compound	system	method	remark	lower-bound estimate of lg[R(Cu(111))/R(bare Al$_2$O$_3$)], T = 250 °C	lower-bound estimate of lg[R(Cu(111))/R(bare Al$_2$O$_3$)], T = 350 °C	upper limit of log₁₀ of R(Cu(111))/R(unterminated Al$_2$O$_3$) at T = 250 °C	upper limit of log₁₀ of R(Cu(111))/R(unterminated Al$_2$O$_3$) at T = 350 °C
clean Cu(111) versus clean amorphous Al$_2$O$_3$	initial uptake of tetrakis(tert-butoxo)hafnium with no inhibitor, precursor partial pressure 10 Pa	transition-state theory on rev-vdW-DF2//r2SCAN+rVV10 (no better than guessing on published processes)	this method missed its lab check on sticking probabilities; first steps on ideal surfaces, not a film's selectivity; one patch of a glass that a learned potential made; the limits are for a further step that takes 1 s or no time; this approach missed its lab check on selectivity; uptake on bare Al2O3 may be too high	-7.8	-9.7	-4.9	-5.4